Simulation summary

MS-PBEl predicts that a neutral Ni interstitial (Niᵢ) in La₂Ni₃Zn₅ (P4̄m2) (relative to the pure elements, supercell of 30 atoms) (remark: doubtful: it includes the strain energy of another functional's geometry) has a ΔEf of 0.3 eV.
r2SCAN predicts that neutral Co on the Nb site (CoNb) in Nb₂Cr₃Co (R3̄m) (relative to the pure elements, supercell of 24 atoms) (remark: doubtful) has a ΔEf of 0.1 eV.